Calculated properties

We ran PBEsol on AlTi₃ (I4/mmm, #139) and found that its DOS near E_F (about ±0.2 eV) is 1.042 states/eV per atom and its average band velocity magnitude at E_F is 2.152 10⁵ m/s.
When the (11-20) surface of SrMgAg2Zn2 (P-3m1) (9.0 Å film) is calculated with MVS (remark: doubtful), the DOS near E_F (about ±0.2 eV) is 0.474 states/eV per atom.
We ran r2SCAN on a (112̄0) slab of VTi₂C (P6₃/mmc, #194) (thickness t = 4.4 Å) and found that its DOS near E_F (about ±0.2 eV) is 0.742 states/eV per atom.
When a (001) slab of Y₃Te₂S₂ (C2/m, #12) (thickness t = 7.2 Å) is calculated with HSE06, the DOS near E_F (about ±0.2 eV) is 0.307 states/eV per atom.